First-principles data

At the DLPNO-CCSD(T)/CBS//B3LYP-D4 plus ωB97M-V/SMD solvation level, the aq. reaction producing Si(OH)2(SiH3)(SnH3) + SiH4 from H2O + Si(OH)(SiH3)2(SnH3) (1 M undissociated species in pure water, implicit solvent only) (remark: checked against only a few measurements) shows a free energy of reaction ΔGr (T = 25 °C) of -90.7 kJ/mol.
According to DFT-HSE06, Hf0.5Zr0.5O2 (Pca2₁) doped with Si at 3.12% of the cation sublattice (at zero stress, single quasirandom Zr16Hf15SiO64 supercell without domain walls, tensor axes: 1 long axis, 3 along P (P = 0 in fluorite)) (remark: not checked against measurements) has an elastic stiffness coefficient c44 (Voigt notation) of 92 GPa, an elastic stiffness coefficient c55 (Voigt notation) of 86 GPa and an elastic stiffness coefficient c66 (Voigt notation) of 121 GPa.
At the rev-vdW-DF2 level, CH2C(O)CHCCHC adsorbed on Rh(111) shows a net Bader charge of the adsorbate of -0.91 e, a ΔΦ (after minus before adsorption) at one adsorbate per 1.01 nm² of -0.52 eV and a highest harmonic vibrational frequency of the adsorbate of 3069 1/cm.
According to r2SCAN+rVV10, wurtzite-structure GaN with 33.3% of its cation sites occupied by Sc (-1% biaxially strained (0001) film, disorder represented by a single Ga32Sc16N48 SQS, concerted polarization flip through the flat-layered hexagonal structure) has a V/N_cation at the transition state of 22.73 Å3, a transition-state c/a ratio of 1.507 and a calculated band gap Eg (at the transition state) of 2.61 eV.
According to B3LYP-D4/C-PCM, the second transition state in the aqueous cleavage of the Si-Si bond of Si(SiH3)F2-SiH3 (a cluster model of silicon) by F⁻ with NH4⁺ (3 further explicit waters, etchant at 1 mol/L, its parts already together, associative path; at this point: Si-O forms and Si-Si breaks) has a silicon–silicon separation along the bond to the leaving group of 3.491 Å, a magnitude of the unstable-mode frequency of 47 1/cm, a Si···O distance for the bond being formed of 2.966 Å and an attack angle relative to the bond to the leaving group of 102 °.
At the a mean-field microkinetic model on r2SCAN+rVV10//rev-vdW-DF2 (worse than guessing on published processes) level, the Mo(C6H6)(CO)3/(CH3)3CNH2 thermal ALD process for Mo on Mo(110) (doses: 10 Pa for 2 s then 100 Pa for 10 s, with 5 s purges) (remark: this model missed its lab check; the model has no sink for the precursor's carbon, so any that stays limits growth; no growth of Mo, with solid C favoured; that may be false, as this functional puts deposition too far uphill; the precursor alone deposits more if its residues can form a compound) shows a net growth per cycle (GPC) of Mo at 300 °C of 0.00 atoms/nm² and a net growth per cycle (GPC) of Mo at 400 °C of 0.013 atoms/nm².
At the transition-state theory on ωB97M-V//PBE0-D3(BJ) level, the gas-phase reaction Sc(NMe2)3 + NH3 → Sc(NH2)(NMe2)2 + HNMe2 (remark: not checked against measurements; the saddle lies below the separated products; the reactants first form a complex; the barrier from the reactants' complex may be much higher) shows a log10 of the pseudo-first-order rate coefficient (s⁻¹) at 400 °C under 100 Pa of the co-reactant of 6.7.
According to r2SCAN+rVV10, a single Al adatom on clean TiN(100) (unreacted with the surface) (remark: this method missed its lab check) has an energy required to remove the adatom from the surface to vacuum as a free atom of 2.85 eV.